Within PBEsol on HSE06 geometries, P on Si's site next to vanadium (V, which isn't a vacancy) on Si's site in 4H-SiC [P63mc] (4H polytype, charge 0, spin 1, on the quasi-cubic site of Si and the quasi-cubic site of Si, about C1 symmetry, nucleus: C with 3 Si at 1.84 to 1.85 Å and 1 V at 2.05 Å, 2.05 Å from the atom with the most spin) is found to have an isotropic HFCC for ¹³C of -12.2 MHz, a dipolar part of the ¹³C hyperfine interaction, (A∥ − A_iso)/2 of 0.48 MHz and a net spin within the atom's Voronoi cell of 0.007 electrons. The Al_C–V_C pair in cubic diamond (C) (charge -1, spin 1, about D3d symmetry, nucleus: C with 3 C at 1.51 to 1.52 Å and 1 Al at 2.02 Å, with the most spin, mean of 6 alike) was studied in DD-PBE0 on HSE06 geometries, where its isotropic HFCC for ¹³C equals 44.1 MHz, its dipolar part of the ¹³C hyperfine interaction, (A∥ − A_iso)/2 equals 13.4 MHz and its net spin within the atom's Voronoi cell equals 0.232 electrons.